Calculated properties

We ran DFT-r2SCAN on ordered Ba0.5Sr0.5AgP (P-3m1) and found that its formation energy is -0.9 eV per atom.
When La6As2SbBi3 (C2/m) is calculated with r2SCAN+SOC (remark: doubtful: it includes the strain energy of another functional's geometry), the formation energy is -1.5 eV per atom.
When Sr2ZnGa3 (Cm) is calculated with PET-OMat-S (machine-learned potential), the formation energy is -0.4 eV per atom.
We ran rVV10 on Sn3As2P (C2/m) and found that its formation energy is 0.0 eV per atom.
We ran DFT (LDA) on KNaLiAlH6 (F-43m) (remark: doubtful: it includes the strain energy of another functional's geometry) and found that its formation energy is -0.4 eV per atom.
We ran DFT-HSE06 on K2MgBr2I2 (I4/mmm) and found that its formation energy is -1.7 eV per atom.
We ran rMS-RPBEl on MgSc4Zr (P4/mmm) and found that its formation energy is 0.0 eV per atom.
We ran AM05 on La2AgP2O (C2/m) (remark: doubtful: it includes the strain energy of another functional's geometry) and found that its formation energy is -1.7 eV per atom.
When NbCo4Ag (F-43m) is calculated with DFT (LDA), the formation energy is 0.0 eV per atom.
When RbOsF6 (R-3m) is calculated with MS-B86bl, the formation energy is -2.0 eV per atom.
We ran r2SCAN-L on K5CuO4 (C2/m) and found that its formation energy is -1.1 eV per atom.
We ran DFT-r2SCAN on AuAgF6 (R-3) and found that its formation energy is -1.2 eV per atom.
When W4Ag (I4/m) is calculated with r2SCAN+SOC, the formation energy is 0.5 eV per atom.
When Tl2SCl6 (Fm-3m) is calculated with vdW-DF-C09, the formation energy is -1.1 eV per atom.
We ran rVV10 on PbGeCl2I2 (P-1) and found that its formation energy is -1.0 eV per atom.
When CaPdTe (F-43m) is calculated with RPA@r2SCAN, the formation energy is -1.2 eV per atom.
When YGaO3 (R3c) is calculated with DFT (LDA), the formation energy is -3.1 eV per atom.
We ran rev-vdW-DF2 on W2ZrMoS8 (P3m1) (remark: doubtful: it includes the strain energy of another functional's geometry) and found that its formation energy is -1.1 eV per atom.
We ran DFT-r2SCAN on Rh2CuAl (P4/mmm) and found that its formation energy is -0.6 eV per atom.
When RbIrSe2 (R-3m) is calculated with PET-OMAD-S (machine-learned potential), the formation energy is -0.6 eV per atom.
When Au2B (Pnnm) is calculated with r2SCAN+SOC, the formation energy is 0.5 eV per atom.
We ran DFT (LDA) on Ga2Al (C2/m) (remark: doubtful: it includes the strain energy of another functional's geometry) and found that its formation energy is 0.0 eV per atom.
We ran PET-MAD-S 1.6 (machine-learned potential) on ordered In0.5Ga1.5NAs (R3m) and found that its formation energy is 0.0 eV per atom.
We ran DFT-r2SCAN on ordered SnSe0.5S0.5 (C2/m) and found that its formation energy is -0.4 eV per atom.